First-principles data

ωB97X-D3(BJ) gives gaseous IrI(CO)2⁺ (doublet, cation of: dicarbonyliodoiridium) an Ir–I separation of 2.464 Å, a min. Ir-C distance (centre to ligand) of 1.834 Å, a longest centre–ligand distance r_max(Ir–C) of 1.953 Å, a C–Ir–C angle of 90 degrees, a narrowest C–Ir–I angle of 100 degrees and a largest carbon–iridium–iodine bond angle of 152 degrees. ωB97X-D3(BJ) predicts that the gas-phase reaction IrF₆ + HI → IrF₅I + HF has an Ir-I bond length in the first product (bond formed by the reaction) of 2.56 Å, a Mayer bond order of the new Ir-I bond in the first product of 0.92, a Hirshfeld charge of Ir in the first product of 0.63 e, a r(H–F) for the bond formed in the second product of 0.93 Å and a H–F Mayer bond order in the second product (new bond) of 0.97.